First-principles data

compound	system	theory	remark	solution energy (taking up hexagonal La2O3 and HF and giving off monoclinic HfO2 and H2O) [eV per La]	doping-induced change in the vacuum level difference (dopant-side surface minus opposite surface) [eV]
free-standing HfO2 slab (parent phase: monoclinic P21/c, orientation: (-111), cation layers: 6)	bare, doped with 1 La for Hf and 1 F for O per 44 Å² cell, dopants in the second cation layer	PBEsol on r²SCAN+rVV10 geometries	not checked against measurements	0.179	0.44